First-principles data

crystal, space group, system, measured, theory, calculated E_gap [eV]
tetragonal Nb4Ir, I4/m, -, -, PBEsol+DMFT, 0.00
orthorhombic NbPt, Pmma, -0.8% uniaxial strain along [001], "unstrained NbPt (phase not stated): band gap = 0 eV (a metal, no gap)", HSE06, 0.00